We ran DFT (PBEsol) on a sheet of TaS2 and found that its electronic density of states near the Fermi level (within about 0.2 eV) is 0.492 states/eV per atom.